Relaxed structures from a DFT study of interstitial H in amorphous In-Sn oxide (In:Sn = 9:1)

They can include metastable forms and reference structures, such as a clean host or a free molecule. Learned potentials proposed many of the starting structures, and made any amorphous part.

A periodic cell (HIn54O93Sn6, charge +1), relaxed in r2SCAN:
154
Lattice="12.6085 0 0 0 12.6085 0 0 0 12.6085" pbc="T T T"
In 6.175 1.603 0.028
O 7.113 7.827 0.014
O 12.169 8.581 0.097
O 5.917 11.033 0.432
O 10.197 6.701 0.543
In 12.338 6.324 0.734
In 4.254 9.678 0.716
O 0.187 11.889 0.713
In 5.966 4.737 0.756
In 1.092 9.811 0.846
O 2.758 11.077 0.836
In 8.236 11.065 0.755
In 11.845 2.852 0.993
In 2.38 0.511 1.103
O 9.778 3.922 1.268
O 7.495 0.35 1.433
O 4.63 0.994 1.486
O 2.149 6.348 1.491
In 10.595 8.811 1.564
O 1.134 2.208 1.728
O 6.698 2.975 1.688
In 8.681 2.177 1.812
In 2.203 4.16 1.814
O 4.745 8.095 2.011
In 6.941 8.114 2.038
O 4.326 4.289 2.093
O 12.6 4.655 2.054
In 9.235 5.772 2.124
O 10.692 1.357 2.232
O 7.068 5.854 2.309
O 9.788 11.05 2.259
Sn 5.818 12.153 2.333
O 12.19 9.973 2.527
In 11.691 12.021 2.507
O 11.86 7.266 2.696
O 8.982 7.941 2.672
O 7.161 10.456 2.728
O 2.144 9.155 2.834
Sn 3.037 7.379 2.935
In 5.159 2.687 3.133
O 2.137 0.235 3.192
O 4.604 10.821 3.163
O 5.991 0.89 3.902
In 1.061 1.961 3.941
O 8.765 2.667 3.914
O 2.331 3.642 3.932
In 12.16 5.496 3.991
O 9.954 5.668 4.12
In 0.294 8.709 4.057
In 2.74 11.043 4.064
In 8.719 10.962 4.099
In 5.973 5.927 4.15
O 1.499 6.752 4.196
O 6.719 7.999 4.166
O 12.185 0.328 4.355
In 10.486 1.623 4.479
O 11.883 3.22 4.554
O 4.066 6.689 4.577
In 5.789 9.768 4.644
O 5.524 3.997 4.745
In 8.923 7.509 4.831
O 9.546 9.45 5.162
O 1.087 10.393 5.165
O 9.243 0.031 5.25
In 8.846 4.26 5.254
In 2.493 5.191 5.357
O 6.967 11.221 5.526
O 7.574 5.921 5.568
O 3.929 9.731 5.598
In 7.045 0.896 5.709
O 11.818 7.889 5.661
O 3.028 12.483 5.899
O 0.391 5.179 6.028
In 0.732 12.241 6.109
O 1.091 1.817 6.242
O 7.592 2.946 6.399
In 12.127 3.36 6.736
In 4.175 7.998 6.746
O 5.242 1.709 6.831
In 5.649 3.848 6.831
O 10.444 1.801 6.862
O 3.378 4 6.882
In 10.602 9.204 6.945
In 3.078 1.816 6.964
O 10.188 4.473 6.978
O 6.295 8.772 6.964
O 9.252 7.464 7.14
O 11.602 11.511 7.124
O 2.478 6.664 7.18
In 0.38 7.057 7.168
O 5.144 6.186 7.284
In 3.588 11.062 7.357
Sn 9.825 12.496 7.353
O 7.793 0.206 7.616
In 7.171 6.904 7.554
In 7.141 10.627 7.651
In 8.909 3.069 8.028
O 9.293 10.53 8.056
O 1.749 11.829 8.112
O 12.206 8.862 8.236
O 3.462 9.216 8.309
O 5.37 11.601 8.394
O 7.856 5.062 8.487
Sn 3.559 5.471 8.515
In 9.973 6.021 8.525
In 5.689 1.064 8.816
O 12.572 3.247 8.802
O 12.078 6.267 8.874
In 0.09 10.835 8.922
O 5.061 4.159 8.952
O 3.554 1.562 9.082
O 10.121 0.355 9.299
O 7.277 2.357 9.283
O 2.318 4.496 9.7
O 7.143 7.538 9.681
H 7.181 8.539 9.68
In 11.594 1.828 9.864
O 9.78 2.946 9.906
O 7.381 10.173 9.868
O 3.63 7.008 9.995
O 0.24 0.11 10.146
In 2.33 0.133 10.096
O 9.941 8.277 10.056
In 6.731 4.183 10.18
In 0.261 4.808 10.241
Sn 3.067 9.117 10.29
O 1.138 9.535 10.281
Sn 9.336 10.187 10.377
O 9.876 5.729 10.538
In 12.091 8.2 10.485
O 11.3 10.508 10.51
O 3.531 11.132 10.478
In 8.559 1.091 10.554
In 5.646 11.083 10.749
O 6.352 0.423 10.828
In 3.337 3.108 10.976
In 5.703 7.271 11.168
O 4.938 9.167 11.212
O 0.64 6.563 11.384
O 5.333 3.224 11.627
In 8.851 7.224 11.594
O 9.168 11.915 11.59
In 9.606 4.055 11.73
O 2.666 1.295 11.782
O 7.532 5.156 11.831
In 11.484 12.164 11.771
O 11.199 1.585 11.945
O 11.792 4.236 11.955
In 2.697 6.346 12.004
O 8.246 2.296 12.201
O 4.719 5.919 12.243
O 2.237 4.274 12.323
O 2.666 8.541 12.313
O 9.247 9.452 12.449

A periodic cell (HIn54O93Sn6, charge +1), relaxed in HSE06:
154
Lattice="12.6085 0 0 0 12.6085 0 0 0 12.6085" pbc="T T T"
In 6.195 1.614 0.015
O 12.191 8.553 0.109
O 9.256 9.536 0.063
O 10.182 6.68 0.527
O 5.887 11.048 0.463
In 5.947 4.729 0.727
In 12.313 6.269 0.688
In 4.223 9.717 0.708
O 0.141 11.877 0.741
O 2.715 11.094 0.849
In 1.06 9.822 0.874
In 8.306 11.168 0.916
In 11.877 2.852 0.976
In 2.419 0.538 1.114
O 9.774 3.93 1.22
O 7.465 0.402 1.447
O 4.653 1.002 1.47
O 2.188 6.346 1.494
In 10.615 8.717 1.577
O 1.16 2.22 1.715
O 6.733 2.998 1.653
In 8.71 2.191 1.797
In 2.216 4.171 1.809
O 4.328 4.205 2.05
O 12.604 4.651 2.037
In 6.931 8.112 1.993
O 4.735 8.152 1.998
In 9.213 5.745 2.105
O 10.724 1.403 2.206
O 7.043 5.859 2.281
Sn 5.807 12.16 2.333
O 9.761 11.234 2.435
O 12.125 9.949 2.528
In 11.688 12.025 2.538
O 8.955 7.905 2.642
O 11.867 7.234 2.681
O 2.125 9.171 2.821
O 7.157 10.503 2.756
Sn 3.027 7.409 2.923
In 5.23 2.688 3.113
O 2.182 0.291 3.204
O 4.591 10.863 3.2
O 6.002 0.897 3.901
In 1.066 1.984 3.935
O 8.8 2.693 3.888
O 2.26 3.709 3.922
In 12.171 5.487 3.966
O 9.945 5.661 4.092
In 5.966 5.94 4.129
O 6.696 8.017 4.127
In 0.297 8.721 4.054
In 2.741 11.097 4.083
O 1.496 6.794 4.191
In 8.696 10.958 4.197
O 12.198 0.351 4.35
In 10.487 1.621 4.467
O 4.056 6.661 4.512
O 11.883 3.208 4.561
In 5.77 9.776 4.624
O 5.539 4.009 4.721
In 8.883 7.492 4.779
O 9.563 9.381 5.112
O 1.082 10.444 5.12
In 8.835 4.263 5.237
O 9.224 0.065 5.274
In 2.48 5.227 5.348
O 7.572 5.934 5.534
O 6.941 11.208 5.54
O 3.946 9.72 5.631
In 7.027 0.886 5.718
O 11.875 7.946 5.694
O 3.028 12.478 5.933
O 0.374 5.195 6.005
In 0.734 12.254 6.129
O 1.109 1.822 6.24
O 7.574 2.947 6.365
In 12.13 3.362 6.719
O 5.231 1.709 6.83
In 5.63 3.836 6.801
In 4.201 8.023 6.808
O 10.448 1.78 6.891
O 3.376 4.014 6.859
O 10.169 4.423 6.943
In 10.563 9.154 6.942
In 3.077 1.823 6.975
O 6.314 8.754 7.008
O 2.479 6.673 7.189
In 0.381 7.059 7.179
O 9.262 7.412 7.162
O 11.632 11.564 7.157
O 5.138 6.203 7.279
Sn 9.809 12.476 7.342
In 3.591 11.065 7.378
O 7.769 0.238 7.617
In 7.182 6.885 7.551
In 7.154 10.616 7.662
O 9.253 10.546 7.823
In 8.884 3.014 7.992
O 1.746 11.79 8.132
O 12.127 8.845 8.293
O 3.463 9.23 8.337
O 5.388 11.572 8.412
O 7.852 5.038 8.455
Sn 3.562 5.468 8.507
In 9.988 5.929 8.475
In 5.697 1.037 8.799
O 12.554 3.24 8.786
O 12.072 6.214 8.834
O 5.072 4.172 8.912
In 0.049 10.829 8.929
O 3.562 1.526 9.066
O 10.089 0.304 9.3
O 7.261 2.341 9.276
O 2.331 4.469 9.681
O 7.146 7.518 9.682
H 7.24 8.504 9.688
In 11.575 1.782 9.778
O 9.77 2.892 9.856
O 7.477 10.2 9.926
O 3.633 7.005 9.992
O 0.242 0.103 10.135
In 2.333 0.118 10.092
In 6.73 4.165 10.143
In 0.273 4.8 10.218
O 9.929 8.275 10.256
Sn 3.061 9.142 10.303
O 1.133 9.54 10.263
In 8.544 1.051 10.532
O 9.876 5.632 10.479
In 12.095 8.218 10.517
O 3.551 11.141 10.505
O 11.27 10.532 10.556
Sn 9.331 10.138 10.686
O 6.365 0.414 10.828
In 5.682 11.077 10.776
In 3.324 3.107 10.998
In 5.692 7.298 11.162
O 4.939 9.182 11.209
O 0.644 6.56 11.357
O 5.329 3.22 11.606
In 8.809 7.035 11.564
In 9.654 3.962 11.686
O 9.2 11.957 11.699
O 2.651 1.295 11.771
O 7.521 5.127 11.792
In 11.504 12.218 11.777
O 11.247 1.64 11.89
O 11.819 4.271 11.959
In 2.701 6.367 12.007
O 8.271 2.267 12.174
O 2.253 4.301 12.318
O 4.727 5.96 12.258
O 2.664 8.561 12.299
O 7.152 7.824 12.578

A periodic cell (HIn54O93Sn6, charge -1), relaxed in r2SCAN:
154
Lattice="12.6085 0 0 0 12.6085 0 0 0 12.6085" pbc="T T T"
O 12.16 8.463 0.046
In 6.032 1.744 0.076
O 10.209 6.735 0.521
O 5.839 11.178 0.491
In 4.233 9.806 0.692
In 5.901 4.93 0.788
In 12.418 6.468 0.82
In 1.173 9.591 0.831
In 8.207 11.261 0.775
O 0.097 0.372 0.914
O 2.639 11.082 1.026
In 11.946 2.634 1.105
In 2.314 0.593 1.158
O 9.807 3.936 1.28
O 1.996 6.585 1.263
In 10.559 8.903 1.448
O 7.422 0.485 1.529
O 4.525 1.09 1.576
O 6.362 3.144 1.835
In 8.544 2.32 1.881
O 1.319 2.451 1.921
O 12.478 4.669 1.909
In 6.984 8.197 1.949
In 2.142 4.408 1.984
O 4.801 8.261 1.982
In 9.283 5.809 2.111
O 10.565 1.458 2.298
O 7.153 5.958 2.26
O 12.246 10.093 2.318
O 9.794 11.159 2.325
O 4.331 5.376 2.445
Sn 5.754 12.229 2.359
In 11.662 12.142 2.516
O 9.026 8.028 2.63
O 7.167 10.507 2.674
Sn 3.219 7.171 2.792
O 11.928 7.317 2.786
O 2.139 8.9 2.96
O 2.154 0.216 3.244
O 4.594 10.857 3.186
In 4.914 2.697 3.353
O 1.755 5.851 3.695
O 8.754 2.801 3.928
O 5.913 0.914 3.965
In 1.194 1.932 4.008
O 2.926 3.255 4.001
In 12.162 5.456 3.987
In 0.22 8.851 3.981
O 9.944 5.692 4.133
In 5.889 5.964 4.062
O 6.723 8.02 4.082
In 8.691 10.937 4.105
In 2.74 11.016 4.077
O 12.182 0.384 4.374
In 10.476 1.705 4.476
O 12.024 3.256 4.482
In 5.74 9.739 4.605
O 4.036 6.891 4.744
O 5.531 4.072 4.835
In 8.827 7.509 4.779
O 9.595 9.395 5.111
O 1.024 10.455 5.094
O 9.198 0.042 5.184
In 8.791 4.315 5.346
In 2.662 5.078 5.373
O 6.947 11.154 5.504
O 7.512 5.966 5.552
O 11.972 7.871 5.607
O 3.924 9.811 5.638
In 6.991 0.863 5.729
O 3.004 12.506 5.95
O 0.489 5.17 6.013
In 0.701 12.261 6.135
O 1.116 1.847 6.247
O 7.62 2.874 6.42
O 10.508 1.755 6.677
In 12.166 3.338 6.724
In 4.187 7.983 6.709
O 5.239 1.76 6.877
In 5.747 3.892 6.913
O 6.291 8.698 6.92
In 10.545 9.13 6.935
In 3.097 1.836 6.964
O 3.387 4 6.981
O 10.242 4.355 6.956
O 11.568 11.468 7.081
O 2.506 6.645 7.212
In 0.428 7.036 7.167
O 9.279 7.366 7.179
Sn 9.786 12.446 7.252
O 5.166 6.154 7.356
In 3.578 11.093 7.413
O 7.755 0.184 7.556
In 7.075 10.574 7.644
In 7.189 6.898 7.667
O 9.221 10.512 7.95
In 8.956 2.784 8.055
O 1.66 11.765 8.101
O 12.107 8.792 8.215
O 7.957 4.859 8.319
O 3.5 9.216 8.294
O 5.371 11.668 8.416
In 9.988 5.811 8.496
Sn 3.592 5.478 8.577
O 12.527 3.154 8.799
O 12.105 6.211 8.831
In 5.629 1.161 8.891
In 12.607 10.781 8.915
O 9.955 0.68 9.048
O 5.09 4.129 9.017
O 3.456 1.624 9.074
O 7.286 2.327 9.429
O 7.229 9.843 9.705
O 7.151 6.758 9.807
O 2.353 4.56 9.859
O 9.744 3.032 9.972
O 3.614 7.065 9.989
In 2.303 0.182 10.102
In 11.532 1.824 10.069
O 0.232 0.152 10.159
In 6.834 4.369 10.159
In 0.192 4.692 10.202
O 9.891 8.257 10.187
O 1.044 9.353 10.153
Sn 3.025 9.175 10.255
O 11.007 10.759 10.272
In 12.035 7.989 10.42
Sn 9.13 10.138 10.373
O 3.445 11.156 10.432
O 10.202 5.63 10.565
In 8.639 1.11 10.714
In 5.792 11.178 10.734
O 5.684 0.619 10.936
In 3.398 3.098 11.032
In 5.825 7.573 11.072
O 4.905 9.345 11.231
O 8.09 11.765 11.24
O 0.587 6.353 11.398
In 8.817 6.978 11.486
O 11.899 3.391 11.708
O 5.364 3.48 11.706
O 10.512 0.938 11.798
O 2.583 1.349 11.809
In 9.65 3.992 11.804
O 7.722 5.106 11.95
In 2.773 6.316 11.906
In 11.787 11.956 11.864
H 0.435 10.749 12.124
O 2.679 8.597 12.242
O 8.099 2.338 12.334
O 4.855 6.269 12.279
O 7.325 8.101 12.513
O 9.514 9.929 12.486
O 2.642 4.298 12.573

A periodic cell (HIn54O93Sn6, charge -1), relaxed in HSE06:
154
Lattice="12.6085 0 0 0 12.6085 0 0 0 12.6085" pbc="T T T"
O 9.532 9.926 0.012
In 6.04 1.723 0.074
O 12.193 8.425 0.06
O 10.212 6.711 0.52
O 5.793 11.175 0.51
In 4.205 9.811 0.669
In 5.902 4.917 0.779
In 12.431 6.439 0.816
O 0.11 0.359 0.927
In 1.165 9.58 0.858
In 8.273 11.316 0.894
O 2.613 11.076 1.025
In 11.963 2.637 1.081
In 2.323 0.588 1.161
O 9.774 3.951 1.25
O 2 6.568 1.26
In 10.596 8.809 1.468
O 7.394 0.512 1.558
O 4.535 1.079 1.565
O 6.344 3.151 1.83
In 8.552 2.329 1.876
O 1.317 2.453 1.907
O 12.479 4.662 1.905
In 6.962 8.203 1.931
In 2.148 4.403 1.986
O 4.78 8.27 1.95
In 9.261 5.797 2.097
O 7.139 5.961 2.247
O 10.587 1.498 2.273
O 12.207 10.08 2.321
O 4.334 5.405 2.44
O 9.784 11.277 2.425
Sn 5.742 12.223 2.361
In 11.673 12.148 2.523
O 9 8.006 2.6
O 7.18 10.526 2.675
Sn 3.215 7.17 2.784
O 11.934 7.314 2.786
O 2.118 8.871 2.935
O 4.599 10.87 3.23
O 2.206 0.261 3.25
In 4.922 2.694 3.356
O 1.754 5.838 3.687
O 8.777 2.817 3.915
O 5.895 0.914 3.972
In 1.203 1.947 3.998
O 2.934 3.274 3.96
In 12.162 5.446 3.97
In 5.87 5.963 4.048
In 0.239 8.867 3.98
O 9.939 5.688 4.111
O 6.69 8.027 4.058
In 2.776 11.094 4.139
In 8.686 10.928 4.159
O 12.202 0.406 4.357
In 10.485 1.708 4.454
O 12.037 3.258 4.478
In 5.734 9.739 4.628
O 4.023 6.892 4.74
In 8.789 7.492 4.721
O 5.531 4.078 4.83
O 9.607 9.331 5.056
O 1.033 10.504 5.051
O 9.189 0.062 5.18
In 8.789 4.316 5.342
In 2.648 5.088 5.37
O 7.514 5.972 5.522
O 6.944 11.149 5.497
O 12.025 7.912 5.62
In 6.985 0.872 5.721
O 3.931 9.804 5.668
O 0.471 5.178 6.003
O 3.004 12.494 5.987
O 1.141 1.855 6.236
In 0.709 12.278 6.151
O 7.613 2.886 6.412
O 10.513 1.762 6.641
In 12.156 3.333 6.703
In 4.191 7.976 6.723
O 5.236 1.766 6.883
In 5.738 3.887 6.905
O 6.301 8.702 6.949
In 10.51 9.075 6.913
In 3.105 1.837 6.983
O 3.386 4.006 6.963
O 10.222 4.337 6.951
O 11.606 11.556 7.118
O 2.497 6.635 7.22
In 0.421 7.029 7.174
O 9.277 7.329 7.216
Sn 9.785 12.458 7.216
O 5.159 6.169 7.365
In 3.575 11.072 7.443
O 7.736 0.21 7.537
In 7.1 10.586 7.647
In 7.19 6.897 7.677
O 9.218 10.541 7.711
In 8.938 2.752 8.049
O 1.662 11.721 8.121
O 12.055 8.791 8.22
O 7.933 4.86 8.33
O 3.493 9.194 8.307
O 5.374 11.638 8.415
In 9.979 5.763 8.492
Sn 3.589 5.469 8.574
O 12.502 3.163 8.776
O 12.104 6.202 8.833
In 5.651 1.118 8.875
In 12.571 10.768 8.91
O 9.903 0.742 8.999
O 5.098 4.145 8.994
O 3.476 1.579 9.066
O 7.282 2.306 9.431
O 7.332 9.98 9.735
O 2.365 4.507 9.835
O 7.171 6.829 9.804
In 11.514 1.833 10.03
O 9.732 3.051 9.961
O 3.576 7.038 9.996
O 0.245 0.18 10.143
In 2.31 0.161 10.094
In 6.829 4.322 10.146
O 1.028 9.33 10.129
In 0.219 4.676 10.183
O 10.941 10.869 10.248
O 9.927 8.307 10.308
Sn 3.012 9.165 10.254
In 12.05 7.95 10.42
O 10.178 5.641 10.55
O 3.437 11.135 10.453
Sn 9.15 10.145 10.586
In 8.65 1.104 10.727
In 5.801 11.162 10.774
O 5.742 0.589 10.924
In 3.388 3.087 11.06
In 5.818 7.542 11.088
O 4.914 9.322 11.2
O 0.59 6.324 11.391
O 8.158 11.791 11.402
In 8.805 6.957 11.475
O 5.355 3.441 11.698
O 11.903 3.406 11.694
O 10.547 0.969 11.762
O 2.596 1.327 11.804
In 9.654 3.996 11.787
In 11.831 12.001 11.844
O 7.7 5.088 11.911
In 2.773 6.314 11.915
H 0.361 10.701 12.13
O 2.674 8.602 12.231
O 8.099 2.322 12.338
O 4.852 6.23 12.261
O 7.324 8.08 12.505
O 2.642 4.3 12.577

A periodic cell (HIn54O93Sn6, charge -1), relaxed in r2SCAN:
154
Lattice="12.6085 0 0 0 12.6085 0 0 0 12.6085" pbc="T T T"
In 5.591 1.512 0.048
O 11.957 8.615 0.016
O 6.239 10.545 0.034
O 7.728 1.18 0.129
O 10.23 6.237 0.323
In 1.1 9.957 0.256
O 0.303 12.053 0.542
O 9.899 10.697 0.551
O 2.86 11.134 0.609
In 4.272 9.689 0.731
In 5.926 4.773 0.762
In 12.402 6.632 0.819
In 8.04 11.597 0.75
In 2.295 0.559 1.007
In 11.78 2.75 1.15
O 9.704 3.642 1.216
O 2.027 6.551 1.26
O 4.179 1.405 1.742
In 2.063 4.349 1.678
O 1.237 2.374 1.848
O 6.415 2.999 1.835
O 12.425 4.718 1.816
In 10.741 9.178 1.781
O 4.851 8.087 1.939
In 7.139 8.123 1.906
In 8.391 2.126 1.958
In 9.331 5.627 2.091
O 7.175 5.867 2.22
O 0.231 9.944 2.189
O 10.993 1.178 2.278
O 4.2 4.922 2.304
O 9.209 7.833 2.5
O 7.372 10.169 2.537
Sn 5.7 12.556 2.486
O 8.015 0.111 2.614
In 12.232 11.96 2.671
Sn 3.264 7.009 2.816
O 12.016 7.314 2.826
O 4.604 10.897 3.002
O 1.805 12.56 3.025
In 4.804 2.925 3.337
O 10.656 10.672 3.289
O 2.432 8.708 3.427
O 1.821 5.575 3.607
O 8.975 2.83 3.839
In 12.229 5.384 3.94
In 1.197 1.881 4.004
O 6.799 7.951 4.036
In 0.405 8.834 3.979
In 8.756 11.054 3.987
O 5.684 1.106 4.107
O 10.025 5.643 4.103
In 6.078 5.964 4.131
In 2.799 10.943 4.105
In 5.843 9.754 4.333
In 10.559 1.597 4.413
O 12.087 3.239 4.447
O 12.293 0.409 4.536
O 2.969 2.923 4.504
O 4.141 6.679 4.679
In 8.944 7.524 4.704
O 5.716 4.092 4.844
O 1.065 10.469 5.15
O 9.22 0.082 5.251
In 8.868 4.258 5.32
O 9.222 9.428 5.337
O 6.904 11.245 5.306
In 2.641 5.012 5.4
O 7.694 5.988 5.573
O 11.978 8.015 5.638
O 4.112 9.839 5.578
In 7.03 0.881 5.673
O 2.988 12.477 5.845
O 0.461 5.223 6.012
In 0.722 12.281 6.214
O 1.128 1.86 6.375
O 7.776 2.777 6.365
In 4.266 7.992 6.595
O 10.582 1.798 6.661
In 3.208 1.916 6.687
In 12.192 3.315 6.728
In 10.643 9.263 6.85
O 5.33 1.839 6.867
O 6.341 8.654 6.858
In 5.899 3.933 6.952
O 3.563 4.069 6.977
O 10.216 4.356 6.998
O 2.553 6.673 7.058
In 0.519 7.156 7.131
O 11.537 11.491 7.133
Sn 9.792 12.554 7.242
O 9.362 7.443 7.278
O 5.21 6.216 7.406
In 7.07 10.573 7.386
In 3.515 11.065 7.352
O 7.729 0.112 7.533
In 7.268 6.909 7.653
O 9.245 10.557 7.95
In 8.962 2.832 8.116
O 1.64 11.786 8.108
O 7.595 4.72 8.152
O 3.283 9.152 8.169
O 5.34 11.619 8.223
In 10.244 5.921 8.336
O 12.139 8.917 8.314
Sn 3.585 5.53 8.501
In 5.591 1.083 8.813
O 12.264 3.308 8.845
O 12.269 6.339 8.817
O 3.461 1.626 8.937
In 12.562 10.947 9.021
O 9.895 0.831 9.053
O 4.935 4.211 9.271
O 7.202 2.276 9.434
O 7.143 9.832 9.481
O 2.246 4.534 9.582
O 7.21 6.712 9.806
O 3.51 7.063 9.948
In 2.279 0.252 10.034
Sn 9.057 10.225 9.978
In 11.495 1.894 10.145
O 0.184 0.209 10.234
O 9.5 3.087 10.168
In 6.828 4.308 10.157
In 0.278 4.784 10.214
Sn 2.947 9.168 10.171
O 3.421 11.146 10.183
O 10.192 5.772 10.347
O 9.808 8.417 10.344
O 10.957 10.782 10.33
In 11.954 8.106 10.423
In 5.646 11.031 10.419
O 0.962 9.634 10.488
In 3.472 3.19 10.748
O 5.683 0.426 10.832
In 8.52 1.164 10.77
In 5.753 7.451 10.985
O 4.811 9.216 11.05
O 8.33 11.689 11.121
O 0.546 6.508 11.4
In 8.765 6.965 11.406
O 2.821 1.383 11.72
O 11.947 3.512 11.711
O 5.38 3.345 11.757
In 9.893 4.276 11.806
O 10.459 1.22 11.896
O 7.756 4.978 11.934
In 2.76 6.387 11.885
In 11.189 11.941 12.024
O 2.442 4.326 12.238
O 4.859 6.145 12.239
O 2.655 8.59 12.211
O 7.313 8.118 12.418
H 6.689 9.681 12.412

A periodic cell (HIn54O93Sn6, charge -1), relaxed in HSE06:
154
Lattice="12.6085 0 0 0 12.6085 0 0 0 12.6085" pbc="T T T"
In 5.61 1.498 0.049
O 11.966 8.62 0.041
O 6.245 10.517 0.024
O 7.734 1.205 0.118
O 10.213 6.232 0.321
In 1.104 9.962 0.274
O 9.87 10.687 0.544
O 0.297 12.018 0.52
O 2.868 11.128 0.643
In 4.271 9.681 0.705
In 8.027 11.614 0.745
In 5.914 4.77 0.761
In 12.389 6.642 0.834
In 2.314 0.569 1.002
In 11.796 2.787 1.151
O 9.696 3.641 1.203
O 2.031 6.563 1.275
O 4.186 1.414 1.732
In 2.077 4.365 1.673
O 1.261 2.401 1.844
O 6.422 3.019 1.848
O 12.435 4.733 1.815
In 10.738 9.2 1.781
O 4.833 8.098 1.932
In 7.134 8.136 1.912
In 8.372 2.137 1.964
In 9.319 5.626 2.079
O 7.169 5.877 2.218
O 0.233 9.942 2.204
O 11.081 1.196 2.268
O 4.189 4.9 2.29
O 9.209 7.84 2.486
Sn 5.699 12.546 2.466
O 8.085 0.112 2.588
O 7.364 10.171 2.559
In 12.262 11.961 2.675
Sn 3.261 7.014 2.829
O 12.033 7.305 2.85
O 1.813 12.577 3.006
O 4.607 10.921 3.054
In 4.809 2.912 3.33
O 10.654 10.703 3.256
O 2.432 8.693 3.454
O 1.835 5.565 3.617
O 9.016 2.835 3.826
In 12.24 5.375 3.936
In 1.205 1.891 3.99
O 6.787 7.954 4.035
In 0.417 8.834 3.989
In 8.769 11.055 3.981
O 5.731 1.103 4.084
O 10.023 5.641 4.082
In 6.086 5.964 4.127
In 2.806 10.963 4.113
In 5.849 9.766 4.342
In 10.582 1.588 4.391
O 12.108 3.241 4.443
O 12.321 0.417 4.532
O 2.979 2.91 4.51
O 4.152 6.664 4.669
In 8.927 7.518 4.667
O 5.713 4.097 4.827
O 1.069 10.499 5.115
O 9.236 0.077 5.237
In 8.884 4.25 5.312
O 9.279 9.394 5.308
O 6.932 11.222 5.321
In 2.652 5.002 5.403
O 7.709 5.981 5.556
O 4.125 9.819 5.592
In 7.039 0.868 5.673
O 12.029 8.039 5.674
O 2.996 12.471 5.851
O 0.46 5.206 6.012
In 0.726 12.283 6.217
O 7.788 2.768 6.348
O 1.141 1.858 6.385
O 10.606 1.79 6.613
In 4.281 7.989 6.62
In 3.212 1.909 6.69
In 12.19 3.294 6.728
O 5.335 1.835 6.874
In 5.895 3.915 6.915
O 6.357 8.648 6.891
In 10.626 9.223 6.874
O 3.591 4.069 6.976
O 10.185 4.337 7.015
O 2.554 6.66 7.062
In 0.526 7.122 7.136
O 11.545 11.511 7.141
Sn 9.808 12.562 7.218
O 9.356 7.417 7.323
In 3.52 11.052 7.343
O 5.192 6.228 7.436
In 7.076 10.575 7.402
O 7.75 0.1 7.507
In 7.264 6.892 7.663
O 9.258 10.558 7.949
In 8.93 2.824 8.12
O 7.511 4.694 8.146
O 1.646 11.743 8.093
O 3.301 9.152 8.179
O 5.332 11.619 8.225
In 10.272 5.899 8.339
O 12.1 8.916 8.347
Sn 3.572 5.522 8.513
In 5.568 1.075 8.825
O 12.222 3.333 8.845
O 12.275 6.332 8.821
O 3.46 1.603 8.919
O 9.875 0.891 9.002
In 12.559 10.945 9.019
O 7.177 2.255 9.445
O 4.886 4.24 9.353
O 7.16 9.888 9.491
O 2.223 4.5 9.556
O 7.204 6.738 9.806
In 2.282 0.248 10.019
O 3.437 7.056 9.955
Sn 9.07 10.255 9.979
In 11.494 1.891 10.125
O 0.204 0.237 10.168
O 9.46 3.101 10.171
In 6.803 4.282 10.16
In 0.285 4.782 10.225
Sn 2.937 9.161 10.166
O 3.404 11.133 10.209
O 10.159 5.786 10.34
O 10.954 10.838 10.322
In 11.95 8.114 10.44
O 9.813 8.466 10.415
In 5.623 11.02 10.414
O 0.96 9.618 10.481
O 5.646 0.405 10.841
In 8.533 1.176 10.769
In 3.456 3.207 10.778
In 5.754 7.43 11.009
O 4.809 9.191 11.022
O 8.356 11.714 11.126
O 0.515 6.508 11.414
In 8.754 6.974 11.394
O 2.777 1.394 11.704
O 11.926 3.518 11.707
O 10.468 1.205 11.848
O 5.36 3.326 11.788
In 9.878 4.285 11.796
O 7.729 4.98 11.912
In 2.744 6.41 11.9
In 11.16 11.934 12.051
O 2.415 4.359 12.229
O 4.839 6.14 12.244
O 2.652 8.609 12.21
O 7.298 8.091 12.432
H 6.695 9.659 12.407
